First-principles data

* Ta2Ag (space group Cmmm): GGA-PBE volume 18 Å³/atom